Relaxed structures from a DFT study of interstitial K in B4C (Cm)

They can include metastable forms and reference structures, such as a clean host or a free molecule. Learned potentials proposed many of the starting structures, and made any amorphous part.

A periodic cell (B96C24K, charge +1), relaxed in r2SCAN with forces of up to 0.17 eV/Å left:
121
Lattice="-4.8622 0 8.8409 -8.7521 -5.594 -0.0004 8.7521 -5.594 0.0004" pbc="T T T"
B 0.877 -9.757 0.498
B 0.88 -7.037 0.495
B -3.463 -6.95 0.487
B 5.278 -6.948 0.502
B -3.473 -4.254 0.499
B 5.291 -4.251 0.484
B 0.892 -4.172 0.536
B 0.894 -1.441 0.538
B -1.988 -9.301 1.332
B -1.988 -7.498 1.331
B -6.354 -6.492 1.341
B 2.381 -6.509 1.336
B -6.371 -4.694 1.334
B 2.399 -4.714 1.337
B -1.994 -3.706 1.336
B -1.993 -1.908 1.334
B -0.58 -10.301 1.389
B -4.928 -7.477 1.399
B 3.811 -7.472 1.359
B -0.579 -6.497 1.389
B -0.572 -4.688 1.41
B -4.941 -3.73 1.36
B 3.824 -3.724 1.399
B -0.572 -0.921 1.415
B 0.92 -9.777 2.232
B 0.92 -7.02 2.229
B -3.429 -6.964 2.256
B 5.311 -6.98 2.263
B -3.441 -4.224 2.261
B 0.957 -4.189 2.264
B 5.323 -4.238 2.254
B 0.958 -1.421 2.264
B -2.574 -8.398 2.774
B -6.942 -5.586 2.783
B 1.81 -5.616 2.782
B -4.506 -2.806 2.783
B -2.531 -2.805 2.751
B -4.35 -8.398 2.867
B -8.738 -5.597 2.877
B 0.013 -5.606 2.874
C 0.903 -8.395 2.995
C -3.331 -5.597 3.117
C 5.425 -5.605 3.117
C 1.141 -2.805 3.066
B -0.408 -8.39 3.493
B -0.195 -2.805 3.511
B -4.681 -5.569 3.594
B 4.072 -5.634 3.583
C -1.518 -2.804 4.046
C -1.679 -8.398 4.096
C -6.023 -5.601 4.079
C 2.732 -5.605 4.076
C -5.467 -2.81 4.071
B 1.797 -8.402 4.275
B -2.447 -11.17 4.441
B -6.779 -8.4 4.4
C -5.057 -8.397 4.368
C -9.461 -5.586 4.376
B -2.446 -5.626 4.438
C -0.709 -5.617 4.375
B -1.556 -9.738 4.94
B -1.556 -7.057 4.94
B -5.928 -6.96 4.917
B 2.866 -7.019 4.9
B -5.866 -4.19 4.907
B -1.495 -4.209 4.931
B 2.829 -4.245 4.916
B -1.487 -1.399 4.928
K -3.513 -2.795 5.114
B -4.407 -9.28 5.74
B -4.408 -7.516 5.739
B -0.06 -6.513 5.732
B -8.813 -4.694 5.73
B -7.366 -7.49 5.842
B 1.285 -7.518 5.789
B -8.783 -6.492 5.763
B -0.031 -4.714 5.76
B -7.465 -3.697 5.794
B 1.387 -3.715 5.843
B -2.944 -10.184 5.877
B -2.946 -6.604 5.878
B -2.988 -4.909 6.006
B -2.99 -0.686 6.015
B -4.59 -4.47 6.344
B -4.593 -1.102 6.358
B -1.422 -9.737 6.694
B -1.425 -7.056 6.694
B 2.69 -7.076 6.671
B -10.219 -6.99 6.705
B -5.846 -6.987 6.658
B -6.073 -4.15 6.678
B -1.465 -4.21 6.705
B 2.909 -4.217 6.657
B -4.967 -8.398 7.2
B -9.291 -5.58 7.209
B -0.537 -5.621 7.207
B -6.764 -8.399 7.332
B -5.058 -2.819 7.309
B -2.309 -5.675 7.384
C 3.219 -5.652 7.388
C -5.537 -5.555 7.39
B -11.059 -5.525 7.387
B -6.897 -2.808 7.359
C -1.304 -8.397 7.51
C -1.391 -2.804 7.506
B 1.818 -5.704 7.815
B -6.936 -5.507 7.816
B -2.659 -8.397 7.969
B -2.722 -2.808 8.044
C -8.262 -5.595 8.443
C 0.495 -5.607 8.442
C -4.007 -8.397 8.473
C -4.065 -2.804 8.552
C -7.494 -8.397 8.803
C -11.844 -5.579 8.829
B -4.834 -5.584 8.827
C -3.089 -5.622 8.828
B -9.218 -2.804 8.821
C -7.537 -2.804 8.824
B -0.48 -2.804 8.819
B -4.832 -0.027 8.832

A periodic cell (B96C24K, charge -1), relaxed in r2SCAN with forces of up to 0.23 eV/Å left:
121
Lattice="-4.8622 0 8.8409 -8.7521 -5.594 -0.0004 8.7521 -5.594 0.0004" pbc="T T T"
B -4.347 -8.375 0.004
C -2.606 -8.352 0.007
B -0.014 -0.012 0.007
B 0.84 -9.755 0.548
B 0.899 -7.035 0.469
B 5.243 -6.957 0.479
B -3.486 -6.938 0.536
B -3.502 -4.236 0.518
B 5.251 -4.232 0.496
B 0.87 -4.136 0.52
B 0.879 -1.466 0.523
B -1.996 -9.299 1.341
B -0.54 -6.525 1.324
B 2.403 -6.499 1.275
B 2.375 -4.676 1.308
B -2.001 -3.7 1.345
B -2 -1.907 1.316
B -0.591 -10.296 1.437
B -4.956 -7.466 1.42
B -1.978 -7.5 1.361
B 3.807 -7.479 1.383
B -6.401 -6.505 1.372
B -6.414 -4.687 1.366
B -0.572 -4.695 1.402
B -4.966 -3.709 1.42
B 3.797 -3.693 1.406
B -0.579 -0.933 1.428
B 1.015 -7.058 2.181
B 5.309 -6.963 2.221
B 5.315 -4.221 2.24
B 0.869 -9.734 2.317
B -3.431 -6.961 2.279
B -3.445 -4.216 2.263
B 0.925 -4.185 2.293
B 0.89 -1.47 2.327
B 0.007 -5.724 2.739
B 1.897 -5.616 2.691
B -2.583 -8.423 2.805
B -6.967 -5.593 2.796
B -2.605 -2.767 2.765
B -4.366 -8.372 2.879
B -8.753 -5.601 2.911
B -4.386 -2.785 2.86
C 5.545 -5.598 3.047
C 0.896 -8.339 3.109
C -3.288 -5.584 3.099
C 0.946 -2.844 3.232
B 4.22 -5.609 3.484
B -4.626 -5.569 3.576
B -0.506 -7.889 3.667
B -0.394 -3.013 3.935
C -0.789 -6.368 4.004
C 2.905 -5.576 4.011
C -1.768 -8.559 4.133
C -5.978 -5.565 4.057
C -1.795 -2.704 4.078
B -2.241 -5.616 4.333
C -5.121 -2.781 4.348
B 1.854 -8.375 4.378
C -5.06 -8.338 4.391
C -9.455 -5.588 4.406
B -2.439 -0.02 4.43
B -6.799 -8.336 4.473
B -1.589 -9.82 4.945
B 2.837 -6.963 4.906
B -5.912 -6.895 4.942
K 0.925 -5.184 4.878
B -5.965 -4.207 4.903
B 2.983 -4.147 4.914
B -1.567 -1.407 4.939
B -1.768 -7.251 4.975
B -1.625 -3.987 4.997
B -4.461 -3.688 5.693
B -4.384 -9.251 5.795
B -4.42 -7.439 5.767
B -0.244 -6.807 5.801
B -3.053 -6.464 5.847
B -8.798 -6.45 5.755
B -8.82 -4.679 5.759
B -3.046 -4.679 5.758
B -7.383 -3.719 5.839
B -4.436 -1.894 5.751
B -3.007 -10.302 5.879
B 1.327 -7.553 5.876
B -7.313 -7.323 5.89
B -3.017 -0.91 5.873
B 1.361 -3.386 6.102
B -0.294 -3.829 6.239
B -1.498 -9.785 6.699
B -5.853 -9.743 6.7
B -1.596 -7.064 6.701
B -10.24 -6.987 6.681
B 2.878 -6.952 6.673
B -5.797 -6.882 6.7
B -5.852 -4.194 6.658
B -1.763 -4.174 6.775
B -0.649 -5.569 7.116
B -4.947 -8.341 7.219
B -9.365 -5.589 7.217
B -4.964 -2.789 7.19
B -2.457 -5.614 7.339
B -6.764 -2.805 7.317
B -6.689 -8.258 7.413
B -11.172 -5.608 7.352
C -1.367 -8.433 7.541
C 2.999 -5.56 7.506
C -5.7 -5.529 7.503
C -1.21 -2.763 7.459
B -2.614 -2.991 7.852
B -2.69 -8.424 8.022
B -7.051 -5.565 7.971
B 1.651 -5.585 7.979
C 0.3 -5.59 8.448
C -4.028 -8.406 8.501
C -8.39 -5.593 8.492
C -3.949 -2.803 8.453
C -11.901 -5.607 8.837
B -4.843 -5.573 8.809
C -3.143 -5.601 8.793
B -9.232 -2.81 8.823
C -7.501 -2.804 8.799

A periodic cell (B96C24K, charge -3), relaxed in r2SCAN with forces of up to 0.19 eV/Å left:
121
Lattice="-4.8622 0 8.8409 -8.7521 -5.594 -0.0004 8.7521 -5.594 0.0004" pbc="T T T"
B 0.052 -11.149 0.01
B -0.012 -5.604 0.031
B 5.216 -7.006 0.407
B 0.913 -9.716 0.529
B 0.887 -7.031 0.521
B -3.512 -6.949 0.503
B 5.189 -4.258 0.483
B -3.425 -4.188 0.498
B 0.908 -4.191 0.536
B 0.954 -1.37 0.54
K -1.14 -2.736 0.697
B -1.98 -9.281 1.27
B -1.981 -7.513 1.289
B 2.393 -6.471 1.307
B -6.341 -4.671 1.312
B -5.015 -3.671 1.31
B -4.924 -7.484 1.448
B 3.773 -7.43 1.382
B -6.314 -6.468 1.368
B 2.383 -4.681 1.355
B 3.798 -3.685 1.443
B -0.462 -10.162 1.461
B -0.502 -6.594 1.46
B 6.625 -6.299 1.578
B -0.584 -4.892 1.618
B -0.459 -0.672 1.597
B -2.212 -4.425 1.875
B -3.387 -7.017 2.24
B 5.326 -4.216 2.215
B -3.468 -1.537 2.22
B -7.739 -6.967 2.307
B 1.024 -7.034 2.275
B 0.96 -4.201 2.304
B -7.707 -4.123 2.281
B -3.804 -4.267 2.377
B -2.519 -8.426 2.741
B -6.817 -5.553 2.819
B 1.897 -5.606 2.8
B -2.648 -2.986 2.825
B -4.327 -8.409 2.914
C 5.71 -5.639 2.889
C -3.098 -5.683 2.988
B 0.124 -5.659 2.966
B -8.584 -5.51 2.971
B -4.39 -2.844 2.996
C 1.157 -8.373 3.099
B 4.228 -5.989 3.108
C 1.064 -2.787 3.107
B -4.506 -5.326 3.392
B -0.205 -8.389 3.536
B -0.288 -2.803 3.587
C -1.558 -8.404 4.029
C 2.996 -5.645 3.973
C -5.821 -5.591 4.074
C -1.635 -2.816 4.07
B -2.394 -0.02 4.342
C -5.057 -8.399 4.405
C -9.403 -5.576 4.394
B -2.404 -5.615 4.374
C -0.658 -5.617 4.406
B -6.764 -2.789 4.42
C -5.085 -2.783 4.446
B 1.974 -2.815 4.422
B -1.542 -9.767 4.897
B -1.551 -7.035 4.905
B -5.907 -6.932 4.94
B 2.853 -6.929 4.939
B 2.901 -4.295 4.899
B -1.541 -4.181 4.919
B -1.55 -1.448 4.915
B -5.918 -4.256 4.959
B -8.788 -6.503 5.747
B -8.794 -4.7 5.75
B -0.033 -4.714 5.744
B -3.011 -10.304 5.775
B -4.433 -9.317 5.782
B -7.361 -7.491 5.829
B -4.44 -7.492 5.779
B 1.384 -7.446 5.782
B -3.021 -6.492 5.805
B -0.05 -6.501 5.755
B -3.014 -4.684 5.806
B 1.404 -3.752 5.82
B -7.374 -3.716 5.786
B -4.445 -3.695 5.789
B -4.444 -1.883 5.788
B -3.01 -0.912 5.801
B -1.514 -9.78 6.625
B -1.518 -7.01 6.631
B -5.906 -6.939 6.73
B 2.84 -6.942 6.742
B 2.846 -4.289 6.74
B -5.904 -4.207 6.728
B -1.492 -4.182 6.653
B -1.487 -1.419 6.652
B -5.028 -8.402 7.212
B -9.374 -5.596 7.18
B -0.624 -5.592 7.174
B -6.985 -2.777 7.199
B -4.981 -2.783 7.197
B -6.799 -8.41 7.291
B -11.163 -5.592 7.266
B -2.423 -5.594 7.271
C -1.554 -8.392 7.367
C -1.321 -2.798 7.476
C -5.854 -5.564 7.626
C 2.879 -5.622 7.681
B -2.843 -8.375 7.897
B -2.649 -2.803 7.953
B -7.143 -5.365 8.379
C -7.958 -2.771 8.441
C -4.102 -8.375 8.524
C -8.553 -5.608 8.497
C 0.159 -5.571 8.482
C -3.964 -2.783 8.501
B -0.721 -8.409 8.718
B 1.627 -5.767 8.654
B -9.226 -8.39 8.822
C -7.494 -8.397 8.777
C -11.863 -5.559 8.789
C -3.145 -5.597 8.792

A periodic cell (B96C24K, charge -2, net moment 1 μB), relaxed in r2SCAN with forces of up to 0.19 eV/Å left:
121
Lattice="-4.8622 0 8.8409 -8.7521 -5.594 -0.0004 8.7521 -5.594 0.0004" pbc="T T T"
B 0.046 -11.146 0.012
B -0.024 -5.611 0.024
B 5.223 -7.009 0.425
B 0.907 -9.712 0.529
B -3.497 -6.956 0.496
B 0.881 -7.034 0.516
B 5.183 -4.261 0.485
B -3.425 -4.182 0.521
B 0.902 -4.191 0.528
B 0.949 -1.368 0.539
K -1.135 -2.737 0.747
B -1.984 -9.274 1.274
B -1.981 -7.511 1.294
B 2.386 -6.477 1.305
B -6.355 -4.67 1.317
B 2.377 -4.683 1.349
B -4.925 -7.471 1.436
B 3.764 -7.449 1.373
B -6.323 -6.465 1.365
B -5.025 -3.685 1.354
B 3.793 -3.68 1.439
B -0.468 -10.153 1.464
B -0.514 -6.594 1.453
B 6.618 -6.291 1.588
B -0.605 -4.895 1.595
B -0.466 -0.66 1.603
B -2.216 -4.422 1.919
B -3.393 -6.996 2.236
B 5.32 -4.205 2.217
B -3.476 -1.526 2.235
B 1.036 -9.711 2.285
B -7.748 -6.965 2.307
B 1.016 -7.034 2.27
B -3.77 -4.237 2.349
B 0.948 -4.201 2.295
B -2.526 -8.414 2.748
B -6.831 -5.554 2.815
B 1.887 -5.607 2.794
B -4.331 -8.399 2.909
C 5.702 -5.628 2.901
B -2.661 -2.981 2.883
B 0.112 -5.659 2.958
C -3.087 -5.633 2.976
B -8.591 -5.506 2.978
B -4.389 -2.804 3.003
C 1.151 -8.367 3.101
C 1.058 -2.789 3.098
B 4.236 -5.939 3.161
B -4.518 -5.372 3.357
B -0.211 -8.387 3.534
B -0.287 -2.8 3.599
C -1.563 -8.4 4.032
C 2.977 -5.642 3.98
C -5.819 -5.589 4.056
C -1.63 -2.803 4.093
C -5.056 -8.408 4.394
C -9.402 -5.576 4.403
B -2.406 -5.602 4.384
C -0.662 -5.619 4.405
B -6.771 -2.782 4.422
C -5.092 -2.773 4.446
B 1.971 -2.823 4.41
B -2.39 -0.017 4.354
B -1.543 -9.76 4.903
B -1.552 -7.034 4.908
B -5.895 -6.946 4.917
B 2.843 -6.926 4.95
B 2.892 -4.296 4.901
B -5.908 -4.246 4.94
B -1.538 -4.176 4.931
B -1.546 -1.441 4.933
B -0.034 -4.716 5.75
B -3.007 -10.302 5.782
B -4.432 -9.33 5.779
B -7.356 -7.493 5.817
B -4.427 -7.512 5.759
B 1.379 -7.455 5.797
B -8.786 -6.5 5.755
B -3.019 -6.497 5.804
B -0.051 -6.503 5.76
B -8.795 -4.696 5.752
B -3.014 -4.683 5.811
B 1.401 -3.751 5.817
B -7.37 -3.719 5.784
B -4.437 -3.688 5.782
B -4.445 -1.879 5.795
B -3.007 -0.908 5.813
B -1.51 -9.773 6.635
B -1.518 -7.013 6.639
B -5.873 -6.971 6.686
B 2.843 -4.294 6.74
B -5.888 -4.212 6.701
B -1.491 -4.182 6.659
B -1.483 -1.414 6.667
B 2.837 -6.945 6.752
B -5.021 -8.415 7.203
B -9.372 -5.585 7.191
B -0.625 -5.596 7.181
B -6.966 -2.795 7.215
B -4.985 -2.788 7.201
B -6.794 -8.414 7.283
B -11.161 -5.586 7.279
B -2.427 -5.594 7.273
C -1.541 -8.394 7.391
C -1.324 -2.797 7.479
C -5.792 -5.597 7.556
C 2.874 -5.625 7.685
B -2.839 -8.378 7.905
B -2.654 -2.798 7.956
B -7.126 -5.514 8.102
C -4.105 -8.377 8.517
C -8.488 -5.594 8.499
C 0.153 -5.579 8.493
C -7.937 -2.79 8.472
C -3.971 -2.783 8.5
B -0.693 -8.408 8.731
B 1.623 -5.768 8.661
C -7.495 -8.397 8.775
C -11.867 -5.557 8.794
C -3.151 -5.595 8.789
B -0.475 -2.797 8.821

A periodic cell (B96C24K, net moment 1 μB), relaxed in r2SCAN with forces of up to 0.20 eV/Å left:
121
Lattice="-4.8622 0 8.8409 -8.7521 -5.594 -0.0004 8.7521 -5.594 0.0004" pbc="T T T"
C -2.665 -2.801 0.005
B 0.883 -9.761 0.499
B 0.882 -7.034 0.493
B -3.452 -6.942 0.475
B 5.279 -6.942 0.501
B -3.477 -4.253 0.51
B 5.305 -4.264 0.466
B 0.893 -4.171 0.54
B 0.9 -1.44 0.543
B -1.984 -9.304 1.325
B -1.985 -7.498 1.326
B -6.347 -6.49 1.348
B 2.383 -6.509 1.338
B -6.366 -4.694 1.341
B 2.401 -4.716 1.339
B -1.998 -3.705 1.347
B -1.996 -1.903 1.343
B -0.576 -10.302 1.384
B -4.921 -7.476 1.391
B 3.814 -7.469 1.363
B -0.577 -6.497 1.386
B -0.574 -4.689 1.41
B -4.94 -3.727 1.366
B 3.831 -3.727 1.389
B -0.57 -0.919 1.414
B 0.921 -9.775 2.235
B -3.429 -6.963 2.249
B 0.921 -7.022 2.229
B 5.326 -4.24 2.244
B 5.307 -6.977 2.267
B -3.448 -4.222 2.269
B 0.956 -4.192 2.266
B 0.961 -1.419 2.267
B -2.572 -8.399 2.766
B -6.94 -5.585 2.788
B 1.811 -5.619 2.784
B -4.514 -2.802 2.793
B -2.535 -2.802 2.757
B -4.348 -8.4 2.857
B -8.736 -5.596 2.876
B 0.013 -5.609 2.874
C 0.907 -8.393 2.998
C -3.341 -5.6 3.119
C 5.42 -5.6 3.119
C 1.136 -2.806 3.068
B -0.4 -8.39 3.5
B -0.199 -2.805 3.517
B -4.684 -5.555 3.621
B 4.071 -5.645 3.602
C -1.677 -8.399 4.089
C -6.03 -5.6 4.086
C 2.729 -5.609 4.08
C -5.477 -2.806 4.076
C -1.522 -2.803 4.051
B 1.779 -8.401 4.311
B -2.447 -11.167 4.44
C -5.056 -8.401 4.362
C -9.461 -5.583 4.375
B -2.451 -5.629 4.437
C -0.715 -5.62 4.373
B 1.971 -2.81 4.403
B -1.555 -9.737 4.939
B -1.563 -7.058 4.936
B -5.93 -6.962 4.918
B 2.854 -7.026 4.907
B -5.868 -4.185 4.918
B -1.502 -4.213 4.93
B 2.83 -4.248 4.917
B -1.492 -1.396 4.931
K -3.52 -2.789 5.112
B -4.406 -9.282 5.733
B -4.409 -7.522 5.729
B -0.07 -6.508 5.728
B -8.809 -4.698 5.73
B -7.365 -7.493 5.845
B 1.287 -7.483 5.798
B -8.785 -6.495 5.768
B -0.04 -4.713 5.763
B -7.456 -3.718 5.787
B 1.388 -3.721 5.847
B -2.942 -10.181 5.873
B -2.951 -6.609 5.872
B -3.004 -4.914 6.003
B -3.001 -0.683 6.01
B -4.594 -4.477 6.354
B -4.594 -1.109 6.379
B -1.421 -9.737 6.692
B -1.429 -7.056 6.691
B 2.661 -7.052 6.699
B -10.222 -6.988 6.704
B -5.839 -6.985 6.654
B -6.091 -4.156 6.707
B -1.473 -4.212 6.702
B 2.915 -4.229 6.657
B -4.965 -8.401 7.195
B -9.296 -5.58 7.212
B -0.556 -5.62 7.211
B -6.758 -8.401 7.327
B -5.029 -2.81 7.298
B -2.319 -5.673 7.379
C 3.245 -5.651 7.395
C -5.523 -5.563 7.381
B -11.061 -5.528 7.386
B -6.842 -2.816 7.413
C -1.298 -8.397 7.512
C -1.392 -2.804 7.501
B 1.781 -5.786 7.668
B -6.947 -5.414 7.761
B -2.654 -8.397 7.966
B -2.722 -2.809 8.04
C -8.255 -5.581 8.437
C 0.502 -5.618 8.42
C -4.002 -8.398 8.47
C -4.057 -2.805 8.565
C -7.488 -8.398 8.796
C -11.836 -5.58 8.837
B -4.836 -5.581 8.821
C -3.091 -5.621 8.829
B -9.21 -2.801 8.826
B -0.473 -2.805 8.812
B -4.826 -0.029 8.828

A periodic cell (B96C24K, charge -1), relaxed in r2SCAN with forces of up to 0.24 eV/Å left:
121
Lattice="-4.8622 0 8.8409 -8.7521 -5.594 -0.0004 8.7521 -5.594 0.0004" pbc="T T T"
C -2.613 -8.419 0.013
B -8.722 -5.616 0.031
B 0.01 -5.581 0.017
C 1.738 -5.586 0.007
B -4.362 -2.816 0.013
C -2.619 -2.779 0.02
C -7.039 -5.625 0.054
B 0.91 -9.746 0.534
B 0.909 -7.048 0.516
B 5.244 -6.962 0.527
B 5.252 -4.239 0.516
B 0.926 -4.114 0.523
B -3.507 -6.964 0.552
B -3.485 -4.231 0.556
B 0.887 -1.47 0.568
B -0.564 -10.265 1.388
B -1.999 -9.303 1.361
B -4.963 -7.494 1.431
B -1.991 -7.502 1.36
B 3.776 -7.501 1.416
B -6.399 -6.525 1.412
B -0.561 -6.507 1.425
B 2.371 -6.487 1.371
B -6.383 -4.716 1.39
B -0.558 -4.654 1.429
B 2.364 -4.671 1.393
B -4.966 -3.719 1.435
B -1.987 -3.688 1.374
B 3.791 -3.698 1.406
B -2.004 -1.898 1.374
B -0.576 -0.938 1.414
B 5.293 -4.225 2.249
B 0.919 -9.775 2.303
B -3.438 -6.991 2.284
B 0.93 -7.022 2.287
B 5.278 -6.982 2.262
B -3.442 -4.22 2.278
B 0.884 -4.11 2.353
B 0.882 -1.454 2.363
B -2.57 -8.413 2.803
B -8.904 -5.596 2.829
B -6.944 -5.611 2.814
B 1.774 -5.581 2.815
B -2.582 -2.803 2.797
B -4.361 -8.411 2.896
B 0.001 -5.586 2.894
B -4.38 -2.807 2.892
C 5.265 -5.591 3.021
C -3.28 -5.607 3.093
C 1.029 -8.392 3.153
C 0.914 -2.778 3.295
B 3.961 -5.602 3.524
B -0.318 -8.448 3.644
B -4.612 -5.605 3.562
C -1.666 -8.407 4.105
C -9.877 -5.6 4.095
C -5.929 -5.614 4.109
C 2.69 -5.619 4.127
C -1.803 -2.818 4.11
B 6.125 -5.593 4.349
B -0.334 -2.628 4.259
C -5.077 -8.437 4.406
B -2.432 -5.612 4.43
C -0.706 -5.607 4.389
C -5.097 -2.802 4.406
B 1.919 -8.378 4.473
B 1.972 -2.853 4.462
B -1.556 -7.045 4.945
B -1.634 -4.148 4.938
B -1.576 -1.398 4.894
B -1.521 -9.817 4.955
B -5.881 -7.033 4.985
B 2.824 -6.955 4.973
B 2.83 -4.286 4.979
B -5.905 -4.207 4.977
K -7.939 -5.662 5.221
B -0.054 -4.734 5.734
B -4.444 -9.323 5.77
B -4.408 -7.531 5.808
B -0.046 -6.495 5.758
B -4.433 -3.715 5.804
B -4.425 -1.915 5.768
B -3.047 -0.931 5.832
B -3.095 -10.277 5.855
B 1.425 -7.394 5.904
B -2.998 -6.534 5.889
B -3.026 -4.727 5.892
B 1.456 -3.843 5.919
B -7.292 -7.741 6.049
B -7.408 -3.494 6.034
B -0.205 -2.088 6.043
B -9.009 -3.959 6.399
B -1.473 -7.014 6.692
B -10.291 -6.88 6.697
B 2.959 -4.283 6.74
B -5.865 -4.197 6.745
B -1.502 -4.208 6.669
B -5.801 -1.361 6.725
B -1.787 -9.777 6.765
B -5.827 -7.025 6.755
B -0.598 -5.593 7.213
B -4.926 -2.789 7.248
B -4.921 -8.433 7.261
B -6.672 -8.489 7.428
C -1.148 -8.412 7.429
B -2.401 -5.599 7.368
B -9.472 -5.428 7.364
C -1.131 -2.781 7.355
B -6.703 -2.74 7.414
B -11.197 -5.623 7.455
C -5.765 -5.609 7.545
C 3.085 -5.624 7.558
B -2.616 -8.538 7.693
B -2.562 -2.52 7.705
B 1.723 -5.606 7.994
B -7.103 -5.608 8.063
C -3.876 -8.402 8.475
C 0.369 -5.599 8.489
C -3.853 -2.763 8.451
C -8.444 -5.605 8.564
B -9.212 -8.388 8.814
